According to PBE, orthorhombic W₂CrCN₂ (Amm2) (-0.5% strain applied along the [100] axis) has a density of states N(E) averaged over approximately E_F ± 0.2 eV of 0.499 states/eV per atom, a strain energy of 0.635 meV atom⁻¹ and a uniaxial stress (tension positive) of -4.258 GPa.
According to SevenNet-0 (machine-learned potential), orthorhombic ScGeSbTe₄ (Cccm) has a formation energy of -0.42 eV atom⁻¹.